Simulation summary

At the transition-state theory on optB88-vdW//r²SCAN+rVV10 level, the reaction N-H* + MoO2Cl2 → N-MoO2Cl* + HCl at a full inhibitor layer of 1,2,4-triazole (bound by triazole + NH2* → C2H2N3* + NH3; 3.4 per nm²), less one molecule per cell, on amorphous Si3N4 with 4.3 NH2 and 4.3 NH per 100 Å² of surface (1.16 nm² supercell, gas pressure 10 Pa) (remark: not checked against measurements; its edge-sharing tetrahedra may be unusually reactive; one patch of a glass that a learned potential made; the slab has a lower form; with estimated vibrations) shows a log10 of the net turnover frequency in s⁻¹ at 250 °C, neglecting competing reactions of -3.4, a log10 of the net turnover frequency in s⁻¹ at 400 °C, neglecting competing reactions of -2.6 and a log10 of the net turnover frequency in s⁻¹ at 550 °C, neglecting competing reactions of -2.3.